Relaxed structures from a DFT study of these cases:
- MoO2Cl2 adsorbed on a full inhibitor layer of (dimethylamino)trimethylsilane (bound by SiMe3(NMe2) → SiC5H14N* + H*; 2.7 per nm²) on bare CoSi2(111), ending in a Si-Co-Si trilayer
- the reaction MoO2Cl2 → MoO2Cl* + Cl* at a full inhibitor layer of (dimethylamino)trimethylsilane (bound by SiMe3(NMe2) → SiC5H14N* + H*; 2.7 per nm²) on bare CoSi2(111), ending in a Si-Co-Si trilayer
- MoO2Cl2 adsorbed on a full inhibitor layer of (dimethylamino)trimethylsilane (bound by SiMe3(NMe2) → SiC5H14N* + H*; 2.7 per nm²), less one molecule per cell, on bare CoSi2(111), ending in a Si-Co-Si trilayer
- the reaction MoO2Cl2 → MoO2Cl* + Cl* at a full inhibitor layer of (dimethylamino)trimethylsilane (bound by SiMe3(NMe2) → SiC5H14N* + H*; 2.7 per nm²), less one molecule per cell, on bare CoSi2(111), ending in a Si-Co-Si trilayer

They can include metastable forms and reference structures, such as a clean host or a free molecule. Learned potentials proposed many of the starting structures, and made any amorphous part.

A slab (C15Cl2Co27H45MoN3O2Si57), relaxed in r2SCAN+rVV10 with the first 27 atoms held:
152
Lattice="11.2586 0 0 -5.6293 9.7502 0 0 0 30" pbc="T T F"
Si 0 0 6
Si 3.753 0 6
Si 7.506 0 6
Si -1.876 3.25 6
Si 1.876 3.25 6
Si 5.629 3.25 6
Si -3.753 6.5 6
Si 0 6.5 6
Si 3.753 6.5 6
Co 0 2.167 6.766
Co 3.753 2.167 6.766
Co 7.506 2.167 6.766
Co -1.876 5.417 6.766
Co 1.876 5.417 6.766
Co 5.629 5.417 6.766
Co -3.753 8.667 6.766
Co 0 8.667 6.766
Co 3.753 8.667 6.766
Si 1.876 1.083 7.532
Si 5.629 1.083 7.532
Si 9.382 1.083 7.532
Si 0 4.333 7.532
Si 3.753 4.333 7.532
Si 7.506 4.333 7.532
Si -1.876 7.583 7.532
Si 1.876 7.583 7.532
Si 5.629 7.583 7.532
Si -0.001 2.17 9.034
Si 3.75 2.182 9.041
Si 7.517 2.165 9.039
Si -1.856 5.405 9.039
Si 1.882 5.414 9.046
Si -3.751 8.676 9.046
Si 0.014 8.666 9.046
Si 3.74 8.661 9.027
Si 5.627 5.427 9.05
Co 5.637 1.099 9.838
Co 9.385 1.068 9.824
Co 7.52 4.332 9.834
Co -1.86 7.567 9.844
Co 1.874 7.574 9.849
Co 5.622 7.603 9.832
Co 1.879 1.102 9.856
Co 0.013 4.332 9.851
Co 3.757 4.335 9.867
Si 3.764 0.003 10.522
Si 0.005 0.016 10.639
Si -1.865 3.241 10.593
Si 5.631 3.26 10.603
Si 3.749 6.497 10.628
Si 7.499 6.499 10.551
Si 1.881 9.743 10.612
Si 1.886 3.266 10.661
Si 0.016 6.482 10.657
Si 5.629 1.104 12.138
Si 9.367 1.095 12.088
Si 0.018 4.33 12.147
Si 7.536 4.325 12.127
Si -1.856 7.521 12.138
Si 1.854 7.536 12.145
Si 5.619 7.633 12.098
Si 1.889 1.129 12.155
Si 3.708 4.364 12.2
Co -3.759 6.516 12.815
Co -1.876 9.706 12.767
Co -1.854 3.253 12.87
Co 5.628 3.262 12.887
Co 3.769 6.546 12.942
Co 1.878 9.733 12.903
Co -0.006 0.04 12.958
Co 1.874 3.288 13.01
Co -0.011 6.452 13.027
Si 5.649 5.43 13.419
Si -3.776 8.674 13.441
Si 0.003 8.666 13.435
Si 7.523 2.158 13.521
Si -0.015 2.178 13.557
Si 3.765 8.718 13.556
Si 3.772 2.133 13.662
Si -1.942 5.379 13.74
Si 1.961 5.466 13.822
H 1.34 2.967 14.443
H 3.708 7.247 14.384
H -0.493 6.188 14.46
H 4.637 0.741 15.524
C 3.798 1.453 15.525
H 7.808 4.542 15.497
H 2.871 0.876 15.567
C -2.721 5.371 15.569
H -3.283 6.3 15.642
C 2.076 5.559 15.815
H 4.757 5.838 15.792
H -0.523 3.837 15.882
H 5.555 3.499 16.042
H 0.554 8.877 15.988
H 8.868 0.084 16.121
H 2.454 4.565 16.086
H 1.033 5.632 16.134
N 2.881 6.586 16.421
H 0.871 1.928 16.559
N 3.885 2.357 16.634
N -1.836 5.256 16.694
C 4.24 6.175 16.706
H 9.4 3.126 16.786
C -1.159 3.977 16.767
H -0.115 7.453 16.799
H 5.958 2.003 16.892
C 5.233 2.832 16.855
C 0.539 8.318 16.929
H 4.814 7.011 17.112
H -2.544 8.228 17.136
C 3.331 9.449 17.14
H 1.313 0.339 17.183
H -4.156 7.514 17.262
C 1.242 1.397 17.439
H 4.271 5.344 17.419
Si 2.292 7.918 17.407
H 4.393 9.308 17.354
H -0.528 3.923 17.655
H 0.102 8.971 17.69
H 8.592 0.477 17.818
H 5.294 3.378 17.796
C -3.196 7.622 17.773
Si 2.855 2.11 18.039
H 0.487 1.5 18.222
Si -2.429 5.969 18.192
H 2.053 4.463 18.289
H 6.624 4.887 18.26
H -3.381 8.184 18.691
H 3.991 0.026 18.805
C 2.547 3.726 18.924
C 7.495 4.878 18.919
H 7.824 3.842 19.034
H -0.389 7.014 19.143
C 2.433 7.453 19.214
C 3.707 0.975 19.262
H 3.463 4.174 19.317
C -1.038 6.18 19.41
H -0.425 5.282 19.507
H 1.881 6.546 19.462
H 3.479 7.291 19.489
H 4.614 1.438 19.661
H 1.889 3.532 19.778
H 2.052 8.265 19.839
H 7.17 5.238 19.899
O -0.898 2.778 20.024
H 3.053 0.75 20.11
O 8.161 1.154 20.301
H -1.457 6.392 20.398
Cl 5.424 9.403 20.487
Mo 9.726 1.451 20.855
Cl 9.692 1.873 23.072

A slab (C15Cl2Co27H45MoN3O2Si57), relaxed in r2SCAN+rVV10 with the first 27 atoms held:
152
Lattice="11.2586 0 0 -5.6293 9.7502 0 0 0 30" pbc="T T F"
Si 0 0 6
Si 3.753 0 6
Si 7.506 0 6
Si -1.876 3.25 6
Si 1.876 3.25 6
Si 5.629 3.25 6
Si -3.753 6.5 6
Si 0 6.5 6
Si 3.753 6.5 6
Co 0 2.167 6.766
Co 3.753 2.167 6.766
Co 7.506 2.167 6.766
Co -1.876 5.417 6.766
Co 1.876 5.417 6.766
Co 5.629 5.417 6.766
Co -3.753 8.667 6.766
Co 0 8.667 6.766
Co 3.753 8.667 6.766
Si 1.876 1.083 7.532
Si 5.629 1.083 7.532
Si 9.382 1.083 7.532
Si 0 4.333 7.532
Si 3.753 4.333 7.532
Si 7.506 4.333 7.532
Si -1.876 7.583 7.532
Si 1.876 7.583 7.532
Si 5.629 7.583 7.532
Si -0.001 2.169 9.033
Si 3.751 2.182 9.041
Si 7.519 2.165 9.039
Si -1.853 5.405 9.039
Si 1.883 5.415 9.044
Si -3.752 8.677 9.046
Si 0.015 8.664 9.045
Si 3.74 8.66 9.026
Si 5.626 5.427 9.05
Co 5.639 1.097 9.838
Co 9.387 1.066 9.823
Co 0.017 4.33 9.848
Co 7.523 4.334 9.832
Co -1.86 7.567 9.847
Co 1.874 7.573 9.848
Co 5.622 7.602 9.833
Co 1.881 1.102 9.86
Co 3.757 4.336 9.87
Si 3.766 0.004 10.518
Si 7.498 6.499 10.547
Si 0.006 0.016 10.64
Si -1.862 3.24 10.593
Si 5.634 3.259 10.594
Si 3.75 6.499 10.631
Si 1.882 9.742 10.616
Si 1.887 3.265 10.665
Si 0.016 6.48 10.657
Si 5.633 1.102 12.139
Si 9.369 1.093 12.086
Si 0.016 4.326 12.141
Si 7.542 4.323 12.125
Si -1.854 7.519 12.141
Si 1.855 7.535 12.144
Si 5.618 7.633 12.099
Si 1.887 1.133 12.162
Si 3.703 4.36 12.207
Co -3.76 6.515 12.811
Co -1.875 9.705 12.762
Co -1.851 3.249 12.873
Co 5.635 3.26 12.874
Co 3.766 6.548 12.946
Co 1.878 9.733 12.91
Co -0.007 0.038 12.96
Co 1.868 3.289 13.018
Co -0.009 6.449 13.028
Si 5.644 5.426 13.402
Si -3.775 8.679 13.438
Si 0.005 8.664 13.438
Si 7.527 2.156 13.526
Si -0.02 2.174 13.574
Si 3.762 8.717 13.557
Si 3.78 2.139 13.663
Si -1.938 5.373 13.725
Si 1.961 5.466 13.829
H 1.319 2.966 14.449
H 3.7 7.241 14.39
H -0.497 6.181 14.459
H 4.601 0.702 15.508
C 3.806 1.463 15.529
H 7.843 4.519 15.503
C -2.751 5.401 15.536
H 2.847 0.939 15.579
H -3.383 6.287 15.564
H 4.775 5.755 15.7
C 2.045 5.575 15.822
H -0.545 3.964 15.918
H 5.678 3.402 16.046
H 0.896 9.086 16.019
H 2.304 4.551 16.12
H 1.012 5.772 16.12
H 3.793 9.612 16.199
N 2.944 6.521 16.428
H 0.88 2.244 16.681
N 3.962 2.343 16.651
N -1.866 5.408 16.665
C 4.272 6.003 16.654
H 0.062 7.7 16.742
C -1.138 4.165 16.821
H 6.019 1.871 16.86
C 5.34 2.739 16.855
H -4.121 7.74 16.92
H -2.502 8.445 16.937
C 0.793 8.491 16.931
H -1.804 3.296 16.955
H 1.246 0.564 17.064
H 4.252 5.086 17.25
H 4.895 6.743 17.163
C 3.712 9.27 17.234
Si 2.478 7.881 17.44
C 1.256 1.579 17.463
C -3.217 7.861 17.524
H 4.715 9.015 17.584
H -0.462 4.215 17.674
H 0.393 9.146 17.711
H 9.002 0.375 17.828
H 5.456 3.263 17.805
Si 2.927 2.146 18.06
H 6.542 5.125 18.115
Si -2.506 6.226 18.085
H 0.544 1.617 18.291
H 2.228 4.523 18.382
H -3.496 8.454 18.399
H 4.025 0.015 18.798
C 7.362 5.219 18.83
C 2.729 3.759 18.978
H -0.395 7.158 19.015
H 7.688 4.212 19.101
C 2.509 7.366 19.239
C 3.708 0.945 19.27
H 3.678 4.172 19.33
C -1.166 6.465 19.353
H 1.818 6.55 19.456
H 3.511 7.037 19.531
H -0.69 5.522 19.628
H 4.585 1.4 19.738
H 6.964 5.695 19.731
O -0.92 2.992 19.931
H 2.112 3.576 19.863
H 2.242 8.211 19.881
H 3.008 0.692 20.072
Cl 7.505 1.417 20.135
H -1.607 6.879 20.265
Cl 5.201 9.642 20.737
Mo 9.615 1.798 20.881
O 9.562 2.33 22.473

A slab (C15Cl2Co27H45MoN3O2Si57), relaxed in r2SCAN+rVV10 with the first 27 atoms held:
152
Lattice="11.2586 0 0 -5.6293 9.7502 0 0 0 30" pbc="T T F"
Si 0 0 6
Si 3.753 0 6
Si 7.506 0 6
Si -1.876 3.25 6
Si 1.876 3.25 6
Si 5.629 3.25 6
Si -3.753 6.5 6
Si 0 6.5 6
Si 3.753 6.5 6
Co 0 2.167 6.766
Co 3.753 2.167 6.766
Co 7.506 2.167 6.766
Co -1.876 5.417 6.766
Co 1.876 5.417 6.766
Co 5.629 5.417 6.766
Co -3.753 8.667 6.766
Co 0 8.667 6.766
Co 3.753 8.667 6.766
Si 1.876 1.083 7.532
Si 5.629 1.083 7.532
Si 9.382 1.083 7.532
Si 0 4.333 7.532
Si 3.753 4.333 7.532
Si 7.506 4.333 7.532
Si -1.876 7.583 7.532
Si 1.876 7.583 7.532
Si 5.629 7.583 7.532
Si 7.506 2.146 9.038
Si 0.04 2.173 9.032
Si 3.751 2.171 9.04
Si -1.86 5.437 9.037
Si 1.878 5.415 9.03
Si 5.618 5.425 9.042
Si 3.744 8.645 9.028
Si -3.728 8.677 9.056
Si -0.002 8.659 9.051
Co 9.412 1.067 9.804
Co 7.52 4.325 9.837
Co 0.011 4.358 9.828
Co 1.876 7.557 9.828
Co 5.619 7.592 9.819
Co 1.907 1.098 9.869
Co 5.617 1.084 9.874
Co 3.748 4.337 9.853
Co -1.848 7.569 9.921
Si -1.854 3.239 10.453
Si 5.628 3.257 10.52
Si 7.491 6.504 10.53
Si 1.889 9.739 10.543
Si 0.026 0 10.597
Si 1.877 3.274 10.63
Si 3.757 6.503 10.62
Si 0.032 6.497 10.689
Si -1.87 9.734 10.662
Si 1.913 1.127 12.139
Si 9.372 1.058 12.075
Si 7.491 4.343 12.149
Si -0.044 4.352 12.091
Si 1.924 7.587 12.094
Si 5.613 7.612 12.083
Si 5.63 1.029 12.191
Si 3.677 4.402 12.155
Si -1.753 7.492 12.259
Co 9.368 3.248 12.689
Co 5.572 3.237 12.773
Co -3.753 6.51 12.78
Co 1.928 9.699 12.842
Co 0.017 0.028 12.909
Co 1.808 3.382 12.973
Co 3.74 6.55 12.988
Co -1.875 9.683 12.979
Co 0.233 6.395 13.111
Si -0.05 2.18 13.401
Si 5.645 5.411 13.389
Si -3.811 8.626 13.413
Si 7.5 2.192 13.48
Si 3.697 2.218 13.58
Si 0.048 8.65 13.641
Si -1.878 5.389 13.667
Si 3.81 8.751 13.666
Si 2.171 5.366 14.14
H 1.129 2.993 14.351
H 3.676 7.177 14.389
H 0.669 6.142 14.603
H 3.511 0.099 14.693
O 7.557 1.956 15.129
H 2.197 1.147 15.209
C 3.29 1.227 15.179
O 0.221 9.279 15.186
Mo 7.695 0.036 15.263
H 3.682 4.013 15.356
H 7.809 4.795 15.379
C -2.539 5.417 15.519
H -0.124 3.981 15.736
H -2.889 6.442 15.68
H 5.38 2.57 15.802
H -1.642 3.046 15.759
C 2.887 4.595 15.863
H 4.598 6.789 16.125
H 2.11 3.892 16.167
C -1.021 3.75 16.325
H 5.45 5.245 16.344
Cl 2.136 7.749 16.435
N 3.827 1.318 16.459
N -1.741 4.972 16.642
H -4.314 9.037 16.634
Cl 9.53 0.493 16.704
C 5.041 2.062 16.704
C 4.699 5.923 16.786
H -1.354 7.736 16.848
H 5.864 1.423 17.044
N 3.446 5.239 16.998
H -0.707 3.224 17.226
H 1.017 0.837 17.398
H 4.859 2.806 17.485
H 6.88 3.455 17.498
C -4.083 9.638 17.519
H 7.241 6.845 17.591
H -0.13 8.745 17.585
Si 3.369 0.181 17.747
H 5.086 6.289 17.735
C -1.169 8.424 17.674
H 8.228 2.468 18.042
H 2.005 2.818 18.068
H 0.738 4.042 18.167
Si -2.54 4.902 18.213
C 7.657 3.373 18.258
H -4.524 9.13 18.378
C -3.627 6.392 18.5
C 1.652 3.683 18.631
H -1.246 7.863 18.607
Si 2.89 5.063 18.655
H 1.199 6.886 18.905
H 6.781 6.069 19.103
H -3.109 7.167 19.063
H 7.174 3.252 19.231
H 5.052 3.947 19.334
C 3.778 0.965 19.393
C 2.123 6.592 19.403
H 2.803 7.445 19.355
H 4.861 1.061 19.512
H 3.329 1.94 19.568
H 1.403 3.36 19.644
C -1.345 4.806 19.643
H -0.545 5.546 19.598
H -0.899 3.818 19.756
C 4.347 4.659 19.764
H 4.898 5.56 20.041
H 3.43 0.292 20.182
H -1.928 5.002 20.549
H 1.905 6.391 20.457
H 3.964 4.226 20.693

A slab (C15Cl2Co27H45MoN3O2Si57), relaxed in r2SCAN+rVV10 with the first 27 atoms held:
152
Lattice="11.2586 0 0 -5.6293 9.7502 0 0 0 30" pbc="T T F"
Si 0 0 6
Si 3.753 0 6
Si 7.506 0 6
Si -1.876 3.25 6
Si 1.876 3.25 6
Si 5.629 3.25 6
Si -3.753 6.5 6
Si 0 6.5 6
Si 3.753 6.5 6
Co 0 2.167 6.766
Co 3.753 2.167 6.766
Co 7.506 2.167 6.766
Co -1.876 5.417 6.766
Co 1.876 5.417 6.766
Co 5.629 5.417 6.766
Co -3.753 8.667 6.766
Co 0 8.667 6.766
Co 3.753 8.667 6.766
Si 1.876 1.083 7.532
Si 5.629 1.083 7.532
Si 9.382 1.083 7.532
Si 0 4.333 7.532
Si 3.753 4.333 7.532
Si 7.506 4.333 7.532
Si -1.876 7.583 7.532
Si 1.876 7.583 7.532
Si 5.629 7.583 7.532
Si 7.507 2.147 9.039
Si 0.047 2.155 9.033
Si 3.74 2.173 9.033
Si -1.844 5.438 9.032
Si 1.875 5.413 9.016
Si 5.617 5.437 9.039
Si 3.747 8.635 9.031
Si -0.004 8.656 9.048
Si -3.754 8.682 9.058
Co 9.416 1.053 9.807
Co 0.03 4.329 9.828
Co 3.741 4.344 9.834
Co 7.528 4.338 9.822
Co 1.876 7.55 9.829
Co 1.909 1.105 9.923
Co 5.604 1.084 9.89
Co -1.867 7.583 9.873
Co 5.601 7.589 9.865
Si -1.847 3.239 10.438
Si 5.634 3.271 10.489
Si 1.882 9.725 10.521
Si -3.758 6.511 10.584
Si 0.001 6.487 10.636
Si -5.601 9.743 10.642
Si 1.887 3.284 10.686
Si 3.733 6.496 10.657
Si -1.874 9.717 10.697
Si 9.394 1.039 12.077
Si 3.77 4.341 12.082
Si 7.512 4.34 12.114
Si 0.016 4.366 12.109
Si 1.828 7.518 12.113
Si 5.561 7.584 12.143
Si 5.623 0.992 12.218
Si 1.935 1.146 12.204
Si -1.884 7.531 12.163
Co -1.844 3.23 12.655
Co 5.628 3.195 12.744
Co 1.927 9.689 12.807
Co 7.468 6.488 12.861
Co 0.017 0.036 12.971
Co -0.042 6.465 12.98
Co 1.927 3.495 13.124
Co 3.644 6.427 13.074
Co -1.879 9.681 13.057
Si 0.016 2.226 13.429
Si 7.556 2.187 13.431
Si 5.636 5.359 13.407
Si -3.819 8.595 13.487
Si 3.773 2.221 13.649
Si 0.036 8.61 13.629
Si -1.991 5.307 13.749
Si 3.779 8.682 13.672
H 1.179 3.084 14.439
H -0.757 6.35 14.356
H 3.366 6.989 14.456
H 3.552 0.006 14.731
Si 2.726 5.048 14.664
Mo 7.672 0.033 15.146
O 7.712 1.917 15.095
C 3.406 1.152 15.223
H 2.311 1.14 15.281
H 7.727 4.292 15.339
O 0.408 8.9 15.271
H 4.854 4.202 15.61
C -2.706 4.986 15.588
H -0.257 3.678 15.672
H 5.645 2.224 15.916
H -3.174 5.935 15.861
Cl 1.268 5.924 15.933
H 9.684 2.525 16.026
C 3.884 4.43 16.088
H 5.637 6.365 16.305
H 4.081 7.204 16.335
C -1.026 3.396 16.399
H 3.455 3.481 16.411
N 3.956 1.139 16.517
H -1.598 7.56 16.626
H -4.392 9.048 16.605
N -1.882 4.532 16.671
C 5.264 1.702 16.788
C 4.731 6.536 16.906
H 5.996 0.937 17.083
Cl 3.235 9.523 17.12
N 4.082 5.285 17.221
H -0.503 3.094 17.31
H 1.034 0.81 17.489
C -1.371 8.109 17.542
C -4.109 9.581 17.518
H 5.204 2.418 17.616
H -0.29 8.271 17.559
Si -2.262 9.732 17.728
H 5.019 7.067 17.813
H -3.682 6.737 17.892
H 1.272 3.989 17.954
H 2.537 2.772 18.098
H 6.538 5.35 18.219
H 7.434 2.602 18.259
Si -2.389 4.627 18.345
H -1.619 7.473 18.393
H -4.536 9.029 18.36
C 7.47 5.843 18.501
C 2.1 3.65 18.574
H 1.843 6.999 18.648
Si 3.343 5.022 18.783
H 9.002 2.198 18.944
C 8.225 2.965 18.92
H -0.221 5.723 18.951
C 3.844 0.612 19.422
C -0.944 5.077 19.449
C 2.55 6.604 19.379
H 4.931 0.645 19.532
H 1.704 3.339 19.543
H 7.372 6.157 19.544
H 3.294 7.382 19.569
H 3.446 1.592 19.676
H 5.188 3.639 19.768
H -0.418 4.185 19.793
H 7.809 3.05 19.929
C 4.591 4.499 20.083
H -2.158 9.649 20.162
H 5.279 5.306 20.337
H -1.306 5.6 20.339
H 2.014 6.428 20.316
H 4.061 4.219 20.999

A slab (C15Cl2Co27H45MoN3O2Si57), relaxed in r2SCAN+rVV10 with the first 27 atoms held:
152
Lattice="11.2586 0 0 -5.6293 9.7502 0 0 0 30" pbc="T T F"
Si 0 0 6
Si 3.753 0 6
Si 7.506 0 6
Si -1.876 3.25 6
Si 1.876 3.25 6
Si 5.629 3.25 6
Si -3.753 6.5 6
Si 0 6.5 6
Si 3.753 6.5 6
Co 0 2.167 6.766
Co 3.753 2.167 6.766
Co 7.506 2.167 6.766
Co -1.876 5.417 6.766
Co 1.876 5.417 6.766
Co 5.629 5.417 6.766
Co -3.753 8.667 6.766
Co 0 8.667 6.766
Co 3.753 8.667 6.766
Si 1.876 1.083 7.532
Si 5.629 1.083 7.532
Si 9.382 1.083 7.532
Si 0 4.333 7.532
Si 3.753 4.333 7.532
Si 7.506 4.333 7.532
Si -1.876 7.583 7.532
Si 1.876 7.583 7.532
Si 5.629 7.583 7.532
Si 3.74 2.19 9.032
Si 7.526 2.18 9.037
Si -1.854 5.416 9.04
Si 1.855 5.408 9.035
Si 5.622 5.421 9.039
Si -3.738 8.679 9.046
Si -0.002 8.654 9.036
Si 3.741 8.676 9.031
Si 0.005 2.196 9.056
Co 5.631 1.097 9.812
Co 7.529 4.339 9.834
Co 1.865 7.566 9.819
Co 5.625 7.59 9.805
Co 1.89 1.117 9.877
Co 9.384 1.103 9.894
Co -0.004 4.339 9.872
Co 3.733 4.334 9.868
Co -1.859 7.569 9.857
Si 0.016 0.004 10.503
Si 5.641 3.26 10.462
Si -3.751 6.503 10.531
Si -1.866 9.749 10.52
Si 1.856 9.734 10.491
Si 3.744 6.503 10.585
Si -1.871 3.293 10.688
Si 1.855 3.282 10.692
Si 0.01 6.486 10.661
Si 5.569 1.103 12.096
Si 7.509 4.384 12.126
Si 1.876 7.566 12.079
Si 5.623 7.646 12.055
Si 1.891 1.182 12.195
Si 9.367 1.266 12.197
Si -0.032 4.355 12.179
Si 3.643 4.409 12.167
Si -1.823 7.505 12.16
Co 7.501 0.021 12.725
Co 5.556 3.284 12.692
Co -0.025 0.084 12.768
Co -3.774 6.546 12.809
Co -1.895 9.718 12.769
Co 3.763 6.576 12.896
Co 0.079 6.466 13.043
Co 1.821 3.327 13.081
Co -1.938 3.397 13.118
Si 5.632 5.437 13.32
Si 3.755 8.749 13.345
Si -3.813 8.693 13.368
Si 0.01 8.688 13.363
Si 7.387 2.171 13.453
Si -0.058 2.207 13.633
Si 3.759 2.174 13.658
Si 2.045 5.474 13.911
Si -1.937 5.58 13.856
H 3.678 7.42 14.293
H 2.151 3.083 14.529
H 0.605 6.294 14.481
O 7.432 1.705 15.046
H 3.532 0.432 15.384
H 5.16 1.118 15.421
C 4.089 1.368 15.454
Mo 8.481 3.267 15.583
O 7.181 4.336 15.579
H 0.079 4.51 15.627
H 3.578 4.622 15.566
H 5.272 7.412 15.645
Cl -0.404 1.746 15.731
C 2.839 5.404 15.76
C -2.069 6.095 15.761
H -1.425 6.966 15.938
H 5.345 5.677 15.965
H -3.105 6.379 15.95
H 1.746 9.235 16.111
H 5.109 3.578 16.219
C 4.923 6.617 16.32
H 0.594 7.908 16.286
H 1.342 0.028 16.428
H 2.089 4.943 16.408
N 3.473 6.518 16.416
C -0.233 4.813 16.627
N 3.726 2.066 16.652
N -1.695 4.973 16.684
C 1.319 8.523 16.825
H -2.907 8.749 16.79
H 0.249 5.765 16.863
C 4.755 3.003 17.077
C -3.596 9.478 17.218
H 0.096 4.052 17.33
H 5.364 6.815 17.298
H 5.638 2.495 17.487
Si 2.687 7.53 17.611
H 0.781 9.114 17.571
H 4.469 9.281 17.57
Cl 8.417 2.145 17.698
H 4.365 3.702 17.823
H 6.73 5.272 17.761
Si 2.898 1.216 17.945
H -4.188 8.975 17.988
H 0.716 2.345 18.222
C 3.959 8.687 18.332
Si -2.141 5.318 18.442
H -0.566 7.263 18.435
H -2.236 7.822 18.423
C 7.279 5.184 18.697
H 1.412 5.653 18.709
C 1.655 2.329 18.776
C -1.57 7.055 18.805
H 4.969 0.144 18.876
H 2.024 3.354 18.863
H 4.709 8.152 18.92
C 2.08 6.454 19.023
H 3.454 9.391 18.996
H 7.021 4.22 19.135
C 4.143 0.741 19.265
H -1.195 3.193 19.427
H 6.943 5.979 19.368
H 2.942 5.989 19.511
C -1.191 4.256 19.646
H 4.569 1.638 19.721
H 1.433 1.974 19.786
H -0.161 4.594 19.767
H 1.553 7.047 19.776
H -1.535 7.166 19.894
H 3.661 0.166 20.059
H -1.688 4.397 20.613

A slab (C10Cl2Co27H30MoN2O2Si56), relaxed in r2SCAN+rVV10 with the first 27 atoms held:
130
Lattice="11.2586 0 0 -5.6293 9.7502 0 0 0 27.5" pbc="T T F"
Si 0 0 6
Si 3.753 0 6
Si 7.506 0 6
Si -1.876 3.25 6
Si 1.876 3.25 6
Si 5.629 3.25 6
Si -3.753 6.5 6
Si 0 6.5 6
Si 3.753 6.5 6
Co 0 2.167 6.766
Co 3.753 2.167 6.766
Co 7.506 2.167 6.766
Co -1.876 5.417 6.766
Co 1.876 5.417 6.766
Co 5.629 5.417 6.766
Co -3.753 8.667 6.766
Co 0 8.667 6.766
Co 3.753 8.667 6.766
Si 1.876 1.083 7.532
Si 5.629 1.083 7.532
Si 9.382 1.083 7.532
Si 0 4.333 7.532
Si 3.753 4.333 7.532
Si 7.506 4.333 7.532
Si -1.876 7.583 7.532
Si 1.876 7.583 7.532
Si 5.629 7.583 7.532
Si -0.012 2.158 9.037
Si 3.753 2.178 9.039
Si 7.51 2.175 9.033
Si -1.868 5.413 9.047
Si 1.889 5.417 9.047
Si 5.62 5.429 9.046
Si -3.769 8.668 9.047
Si 0.016 8.652 9.042
Si 3.75 8.655 9.027
Co 1.876 1.093 9.848
Co 5.649 1.077 9.832
Co 9.363 1.067 9.813
Co 0.004 4.332 9.833
Co -1.879 7.572 9.848
Co 1.887 7.578 9.849
Co 5.624 7.587 9.843
Co 3.762 4.334 9.88
Co 7.513 4.35 9.85
Si 3.759 0.004 10.473
Si 5.636 3.246 10.528
Si 11.252 0.006 10.607
Si -1.868 3.238 10.55
Si 1.88 3.267 10.638
Si 0.011 6.49 10.575
Si 3.757 6.496 10.645
Si 7.494 6.506 10.631
Si 1.88 9.738 10.637
Si 5.623 1.081 12.127
Si 9.35 1.078 12.072
Si 1.846 1.15 12.149
Si 0.005 4.325 12.126
Si -1.901 7.539 12.147
Si 1.893 7.562 12.141
Si 5.617 7.61 12.123
Si 3.674 4.355 12.222
Si 7.503 4.375 12.152
Co -1.91 9.724 12.707
Co 9.367 3.245 12.81
Co 5.616 3.253 12.771
Co 11.226 0.026 12.89
Co -0.013 6.486 12.851
Co 1.826 3.286 12.968
Co -3.769 6.542 13.016
Co 3.777 6.529 12.974
Co 1.865 9.733 12.961
Si -0.03 8.668 13.406
Si -0.055 2.159 13.544
Si 7.501 2.165 13.466
Si -3.788 8.754 13.492
Si 3.753 2.155 13.593
Si -1.838 5.361 13.594
Si 5.59 5.369 13.58
Si 3.76 8.715 13.567
Si 1.887 5.477 13.724
H 1.256 2.977 14.399
H 3.752 7.172 14.392
O 5.963 5.12 15.232
O -2.141 5.267 15.298
Mo 7.505 6.155 15.347
H 2.651 1.187 15.48
C 3.658 1.611 15.486
H 4.372 0.775 15.577
Cl -3.656 8.532 15.741
C 1.697 5.495 15.777
H 2.192 4.529 15.944
H 0.62 5.397 15.927
H -0.529 7.662 15.901
H 5.765 2.977 16.031
H 7.567 0.02 16.168
H 4.297 7.098 16.307
N 3.786 2.545 16.571
N 2.264 6.499 16.583
H 0.754 1.307 16.66
H 4.048 5.385 16.651
H 0.548 3.052 16.834
C 5.188 2.736 16.927
C 3.688 6.388 16.877
C -0.404 7.676 16.987
H 3.271 9.325 17.232
C 2.181 9.39 17.163
C 0.916 2.153 17.332
H 5.624 1.823 17.362
H -0.923 6.806 17.398
H -0.913 8.566 17.365
Si 1.384 7.734 17.486
H 5.312 3.56 17.63
Cl 7.212 6.255 17.741
H 7.483 0.375 17.902
Si 2.677 2.324 17.931
H 3.877 6.588 17.936
H 0.28 1.984 18.207
H -2.693 9.62 18.324
H 2.436 4.709 18.55
C 3.13 0.782 18.894
C 2.801 3.81 19.048
H 4.182 0.78 19.191
C 1.508 7.372 19.318
H 3.818 4.005 19.397
H 1.042 6.419 19.573
H 2.534 7.359 19.689
H 2.535 0.719 19.809
H 2.179 3.647 19.932
H 0.975 8.155 19.866
